| Formula | Symmetry | System | Functional | Surface formation energy [J/m2] |
|---|---|---|---|---|
| La3Pd4Ga7 | C2/m | (001) surface | DFT-r2SCAN | 1.02 |
| monoclinic Sr3Ni2Ga3 intermetallic | C2/m | (10-1) face, spin-unpolarized | DFT-r2SCAN | 0.79 |
| ZrPtGa | P-62c | (10-11) surface | DFT-r2SCAN | 1.85 |
| hexagonal Dy5Ge3C(11-22) | P63/mcm | - | DFT-r2SCAN | 1.18 |